DFT results

| formula | space group | system | functional | result |
|---|---|---|---|---|
| cubic La2Rh | Fm-3m | - | optB88-vdW | DOS within ~0.2 eV of E_F 1.052 states/eV per atom; average Fermi velocity 4.209 10⁵ m/s; C11 117.2 GPa; C12 39.76 GPa; C44 -7.45 GPa |
| CsCl-type RhIn | Pm-3m | +1.6% biaxial strain in the (110) plane | LDA | DOS within ~0.2 eV of E_F 0.567 states/eV per atom; average Fermi velocity 4.199 10⁵ m/s; elastic strain energy 5.368 meV per atom; average in-plane normal stress (+ tensile, − compressive) 3.414 GPa |
| tetragonal In3LaSc2 | P4/mmm | - | PBEsol | DOS within ~0.2 eV of E_F 0.639 states/eV per atom; Voigt–Reuss–Hill shear modulus 27.53 GPa; polycrystalline Young's modulus (Hill) 72.46 GPa; C11 73.78 GPa; C12 60.90 GPa; C13 58.15 GPa |
| orthorhombic IrTi3 | Immm | - | LDA | DOS within ~0.2 eV of E_F 1.094 states/eV per atom; average Fermi velocity 2.685 10⁵ m/s |
| VRuCoSi3 | R3m | +2% biaxial strain in the (0001) plane, other dimensions held | HISS | DOS within ~0.2 eV of E_F 0.335 states/eV per atom; elastic strain energy 15.20 meV per atom; average in-plane normal stress (+ tensile, − compressive) 8.523 GPa |
| tetragonal CuTiZr2 | P4/mmm | - | r2SCAN | DOS within ~0.2 eV of E_F 0.755 states/eV per atom; average Fermi velocity 2.958 10⁵ m/s |
| cubic Al4NbTi | F-43m | - | r2SCAN | DOS within ~0.2 eV of E_F 0.443 states/eV per atom; Voigt–Reuss–Hill shear modulus 105.1 GPa; polycrystalline Young's modulus (Hill) 251.0 GPa; C11 289.0 GPa; C12 60.48 GPa; C44 99.42 GPa |
| rhombohedral Ti2N (dititanium nitride) | R-3m | external pressure of 8 GPa | PBEsol | DOS within ~0.2 eV of E_F 0.768 states/eV per atom; average Fermi velocity 3.138 10⁵ m/s |
| trigonal Lu3N2 | P-3m1 | - | HSE06 | DOS within ~0.2 eV of E_F 0.246 states/eV per atom |
| LaMgAg2In2 | P-3m1 | on the lattice of SrMgAg2In2 | WC | DOS within ~0.2 eV of E_F 0.622 states/eV per atom |
| MgCu4Sn-type MgNi4Y | - | - | LDA | DOS within ~0.2 eV of E_F 0.823 states/eV per atom |
| tetragonal CuPbTi2 | P4/mmm | - | PBEsol | DOS within ~0.2 eV of E_F 1.042 states/eV per atom; average Fermi velocity 2.963 10⁵ m/s; Voigt–Reuss–Hill shear modulus 51.73 GPa; polycrystalline Young's modulus (Hill) 135.9 GPa; C11 158.6 GPa; C12 95.26 GPa |